Crystal  Symmetry  Case  Method  Remark  Change in total cell magnetization due to one vacancy [μ_B]
BaPbTi2O6  Amm2  neutral O vacancy  r2SCAN  -  0.00
orthorhombic Pb2Pa2O7 (lead protactinium oxide)  Cmmm  neutral V_O center  r2SCAN  -  0.00
monoclinic Hf2V2C3 (hafnium vanadium carbide)  C2/m  neutral Va_C center  r2SCAN  -  0.00
tetragonal ScCoC2 (scandium cobalt carbide)  P4/nmm  neutral V_C center  r2SCAN  -  0.00
hexagonal CaRh3Si2 (calcium rhodium silicide)  P6/mmm  neutral V_Rh center  r2SCAN  -  0.00
tetragonal Ag4SnTe5 (silver tin telluride)  I4/m  neutral V_Ag center  r2SCAN+rVV10  -  0.00
BaVO3  Pm-3m  neutral O vacancy  r2SCAN  -  2
tetragonal Ag4SnSe5 (silver tin selenide)  I4/m  neutral V_Ag center  r2SCAN+rVV10  -  0.00
orthorhombic MgGa2SiN4  Pmn2_1  neutral V_N center  r2SCAN  -  1
orthorhombic Ag2PbGeS4  Ama2  neutral V_S center  r2SCAN  -  0.00
tetragonal Mn2FeZnN (manganese iron zinc nitride)  P4/mmm  neutral V_N center  r2SCAN  -  1.22
orthorhombic Ba8Mn8O23 (barium manganese oxide)  Amm2  neutral V_O center  r2SCAN+U  -  0.00
tetragonal Ag2MgGeO4  I-4  neutral V_Mg center  r2SCAN  -  2
tetragonal BaPd2Sb2 (barium palladium antimonide)  I4/mmm  neutral V_Sb center  r2SCAN  -  0.00
monoclinic Ag2Ga2TeS3  C2  neutral V_Ag center  r2SCAN+rVV10  -  0.00
monoclinic Cs4AuCl (cesium gold chloride)  P2/m  neutral V_Cl center  r2SCAN+rVV10  -  0.00
tetragonal AgCuHgSiSe4  I-4  neutral V_Cu center  r2SCAN  -  0.00
AgMg2GaS4  I-42m  neutral Mg vacancy  r2SCAN  -  2
orthorhombic SmNb2N4 (samarium niobium nitride)  Pnma  neutral V_N center  r2SCAN  4f moments left out  0.00
tetragonal Ba2ScPt7As3 (barium scandium platinum arsenide)  I-4m2  neutral V_Ba center  r2SCAN  -  0.00
tetragonal BaSrTi2O6 (barium strontium titanium oxide)  P4/mmm  neutral V_O center  r2SCAN  -  0.00
tetragonal CuCd2GaTe4 (copper cadmium gallium telluride)  I-4  neutral V_Te center  r2SCAN  -  0.00
Bi4SiTe7  P-3m1  neutral Si vacancy  r2SCAN+rVV10  -  0.00
CsBiSiS4  P21/c  neutral Si vacancy  r2SCAN  -  0.00
tetragonal SrNi2(AsO4)2  I4_1cd  neutral V_O center  r2SCAN+U  -  0.00
trigonal ScCrTeO6  P321  neutral V_O center  r2SCAN+U  -  0.00
ScTaRu2  Fm-3m  neutral Ta vacancy  r2SCAN  -  0.00
Aurivillius-phase SrBi2Ta2O9  Cmc2_1  neutral V_O center  r2SCAN  -  0.00
tetragonal Pd7InSi2 (palladium indium silicide)  I4/mmm  neutral V_Pd center  r2SCAN  -  0.00
cubic intermetallic Hf6Rh7Al16  Fm-3m  neutral V_Al center  r2SCAN  -  0.00
AgCdGaTe3  Cm  neutral Ag vacancy  r2SCAN  -  0.00
Bi2GeS4  R-3m  neutral Ge vacancy  r2SCAN+rVV10  -  0.00